Simulation summary

We ran r²SCAN+rVV10 on an isolated slab with 5 metal-atom layers built from bulk P42/nmc ZrO<sub>2</sub> in the (101) orientation (indices for (a, b, c) = (3.6, 3.6, 5.2) Å, 3 HCl(ads) per 45 Å² on each side) (remark: not checked against measurements; sensitive to the arrangement of H; the k-mesh can miss a band edge) and found that its ionisation energy I (mean of top and bottom faces) is 7.64 eV, its EA (average of both surfaces) is 3.74 eV and its calculated band gap (counting any surface states) is 3.90 eV.
We ran transition-state theory on ωB97M(2)//PBE0-D3(BJ) on the gas-phase reaction Zr(NEt2)4 + H2S → Zr(NEt2)3(SH) + HNEt2 (remark: not checked against measurements; the barrier from the reactants' complex may be much higher) and found that its base-10 logarithm of the per-molecule reaction rate in s⁻¹ at 200 °C and p(co-reactant) = 100 Pa is 0.6, its base-10 logarithm of the per-molecule reaction rate in s⁻¹ at 300 °C and p(co-reactant) = 100 Pa is 0.7 and its base-10 logarithm of the per-molecule reaction rate in s⁻¹ at 400 °C and p(co-reactant) = 100 Pa is 0.8.